Calculated properties

BLYP run on AlInO2 (I4mm) finished: shear modulus (Hill average) = 41.21 GPa, Young's modulus (Hill average) = 107.7 GPa, energy of mixing from InO and AlO in the I4/mmm structure = -34.61 meV/atom, Poisson's ratio (Hill average) = 0.307
PET-OMAD-S (machine-learned potential) run on α-Ge finished: shear modulus (Hill average) = 39.44 GPa, Young's modulus (Hill average) = 97.98 GPa, elastic constant C11 = 101.6 GPa, elastic constant C12 = 44.11 GPa, elastic constant C44 = 48.73 GPa, Poisson's ratio (Hill average) = 0.242; vs measured: shear modulus 54.8 GPa, Young's modulus 133 GPa (single crystal, 298 K, whisker, along its axis), C11 128.5 GPa (cubic, 298 K), C12 48 GPa (single crystal, 300 K), C44 68.16 GPa, Poisson's ratio 0.278 (cubic)
PET-OMat-S (machine-learned potential) run on NiAgCu2In2 (#156) finished: shear modulus (Hill average) = 28.72 GPa, Young's modulus (Hill average) = 78.69 GPa, elastic constant C11 = 163.5 GPa, elastic constant C12 = 84.88 GPa, elastic constant C13 = 58.75 GPa, elastic constant C33 = 175.4 GPa
EAM (force field) run on CoAgAl2 (#67) (remark: doubtful: it relaxed to a cell whose proportions differ from the given one's by over 8%) finished: shear modulus (Hill average) = 45.58 GPa, Young's modulus (Hill average) = 122.2 GPa, highest zone-centre vibration of the computed cell = 311.4 cm⁻¹, Poisson's ratio (Hill average) = 0.341, longitudinal speed of sound in a polycrystal = 5.623 km/s, transverse speed of sound in a polycrystal = 2.764 km/s
r2SCAN run on Sc2CF2 MXene finished: shear modulus (Hill average) = 55.89 GPa, Young's modulus (Hill average) = 132.3 GPa, elastic constant C11 = 271.2 GPa, elastic constant C12 = 71.75 GPa, elastic constant C13 = 45.83 GPa, elastic constant C33 = 39.04 GPa
PET-MAD-S 1.6 (machine-learned potential) run on ZrRhSb (#216) finished: shear modulus (Hill average) = 61.97 GPa, Young's modulus (Hill average) = 161.3 GPa, elastic constant C11 = 214.3 GPa, elastic constant C12 = 95.90 GPa, elastic constant C44 = 63.88 GPa, Poisson's ratio (Hill average) = 0.301
rVV10 run on PbGe2Br6 (#12) finished: shear modulus (Hill average) = 8.04 GPa, Young's modulus (Hill average) = 21.22 GPa, Poisson's ratio (Hill average) = 0.320
PET-OMat-S (machine-learned potential) run on Co3Cu4Al (#156) finished: shear modulus (Hill average) = 58.86 GPa, Young's modulus (Hill average) = 156.1 GPa, elastic constant C11 = 232.7 GPa, elastic constant C12 = 126.4 GPa, elastic constant C13 = 90.84 GPa, elastic constant C33 = 266.4 GPa
MACE-MPA-0 (machine-learned potential) run on Y5Ge6 (#65) (remark: doubtful: the cell is unstable against strain in DFT) finished: shear modulus (Hill average) = 23.10 GPa, Young's modulus (Hill average) = 63.00 GPa, Poisson's ratio (Hill average) = 0.364
PET-MAD-S 1.6 (machine-learned potential) run on RaCoO6At (P312) finished: shear modulus (Hill average) = 38.95 GPa, Young's modulus (Hill average) = 101.5 GPa, elastic constant C11 = 179.2 GPa, elastic constant C12 = 95.43 GPa, elastic constant C13 = 49.05 GPa, elastic constant C33 = 93.72 GPa
PET-MAD-S 1.6 (machine-learned potential) run on PdAu3Cu2Sn8 (#6) finished: shear modulus (Hill average) = 24.11 GPa, Young's modulus (Hill average) = 65.71 GPa, highest zone-centre vibration of the computed cell = 201.3 cm⁻¹, energy of mixing from Pd2CuSn4 and Au2CuSn4 in the R-3m structure = -2.323 meV/atom, Poisson's ratio (Hill average) = 0.362, longitudinal speed of sound in a polycrystal = 3.436 km/s
r2SCAN run on Y5Sc3P8 (#166) finished: shear modulus (Hill average) = 64.76 GPa, Young's modulus (Hill average) = 157.6 GPa, elastic constant C11 = 175.1 GPa, elastic constant C12 = 46.32 GPa, elastic constant C13 = 57.37 GPa, elastic constant C33 = 163.5 GPa
MACE-MPA-0 (machine-learned potential) run on Sn3PtTe8 (#164) finished: shear modulus (Hill average) = 7.79 GPa, Young's modulus (Hill average) = 21.99 GPa, elastic constant C11 = 66.55 GPa, elastic constant C12 = 33.05 GPa, elastic constant C13 = 35.12 GPa, elastic constant C33 = 41.23 GPa
MACE-MPA-0 (machine-learned potential) run on Mg2Sc3Ag (#123) finished: shear modulus (Hill average) = 29.53 GPa, Young's modulus (Hill average) = 75.20 GPa, elastic constant C11 = 83.88 GPa, elastic constant C12 = 49.75 GPa, elastic constant C13 = 44.77 GPa, elastic constant C33 = 61.29 GPa
PET-OMat-S (machine-learned potential) run on MgSbSe2I (C2/m) finished: shear modulus (Hill average) = 14.50 GPa, Young's modulus (Hill average) = 35.98 GPa, Poisson's ratio (Hill average) = 0.241, longitudinal speed of sound in a polycrystal = 2.925 km/s, transverse speed of sound in a polycrystal = 1.709 km/s, elastic Debye temperature = 184.0 K
SevenNet-l3i5 (machine-learned potential) run on MgAg8Sn2 (C2/m) finished: shear modulus (Hill average) = 12.20 GPa, Young's modulus (Hill average) = 34.82 GPa, Poisson's ratio (Hill average) = 0.427, longitudinal speed of sound in a polycrystal = 3.300 km/s, transverse speed of sound in a polycrystal = 1.177 km/s, elastic Debye temperature = 148.5 K
SevenNet-0 (machine-learned potential) run on Sc3AsTe3 (P21/m) finished: shear modulus (Hill average) = 18.81 GPa, Young's modulus (Hill average) = 46.89 GPa, Poisson's ratio (Hill average) = 0.246, longitudinal speed of sound in a polycrystal = 3.278 km/s, transverse speed of sound in a polycrystal = 1.901 km/s, elastic Debye temperature = 209.4 K
MACE-MPA-0 (machine-learned potential) run on RuRhCr2P4 (Pm) (remark: not the ground state) finished: shear modulus (Hill average) = 87.33 GPa, Young's modulus (Hill average) = 220.8 GPa, highest zone-centre vibration of the computed cell = 359.5 cm⁻¹, Poisson's ratio (Hill average) = 0.264, longitudinal speed of sound in a polycrystal = 6.285 km/s, transverse speed of sound in a polycrystal = 3.558 km/s
SevenNet-0 (machine-learned potential) run on Fe3AlInSi3 (#2) finished: shear modulus (Hill average) = 43.03 GPa, Young's modulus (Hill average) = 118.3 GPa, highest zone-centre vibration of the computed cell = 455.8 cm⁻¹, energy of mixing from Fe3Al2Si3 and Fe3In2Si3 in the P-1 structure = -3.387 meV/atom, Poisson's ratio (Hill average) = 0.375, longitudinal speed of sound in a polycrystal = 5.868 km/s
MACE-MPA-0 (machine-learned potential) run on Nb4CoNi5Al2 (#38) finished: shear modulus (Hill average) = 74.06 GPa, Young's modulus (Hill average) = 195.2 GPa, highest zone-centre vibration of the computed cell = 392.9 cm⁻¹, Poisson's ratio (Hill average) = 0.318, longitudinal speed of sound in a polycrystal = 5.905 km/s, transverse speed of sound in a polycrystal = 3.049 km/s
MACE-MPA-0 (machine-learned potential) run on Ag2GeO3 (#36) finished: shear modulus (Hill average) = 19.81 GPa, Young's modulus (Hill average) = 53.53 GPa, Poisson's ratio (Hill average) = 0.351, longitudinal speed of sound in a polycrystal = 3.734 km/s, transverse speed of sound in a polycrystal = 1.789 km/s, elastic Debye temperature = 242.6 K
SevenNet-l3i5 (machine-learned potential) run on CaMn2Bi2 (#11) (remark: not the ground state) finished: shear modulus (Hill average) = 15.05 GPa, Young's modulus (Hill average) = 37.13 GPa, Poisson's ratio (Hill average) = 0.233, longitudinal speed of sound in a polycrystal = 2.416 km/s, transverse speed of sound in a polycrystal = 1.425 km/s, elastic Debye temperature = 159.8 K
MACE-MPA-0+D3(BJ) (machine-learned potential) run on ordered SrS0.25Te0.625Se0.125 (#71) finished: shear modulus (Hill average) = 25.37 GPa, Young's modulus (Hill average) = 62.77 GPa, highest zone-centre vibration of the computed cell = 168.9 cm⁻¹, energy of mixing from Sr4SSe3 and Sr4STe3 in the Cmmm structure = 21.30 meV/atom, Poisson's ratio (Hill average) = 0.237, longitudinal speed of sound in a polycrystal = 3.985 km/s
Stillinger-Weber (force field) run on Zn4SSe2Te (R3m) finished: shear modulus (Hill average) = 36.12 GPa, Young's modulus (Hill average) = 95.35 GPa, elastic constant C11 = 153.5 GPa, elastic constant C12 = 71.72 GPa, elastic constant C13 = 55.59 GPa, elastic constant C33 = 128.1 GPa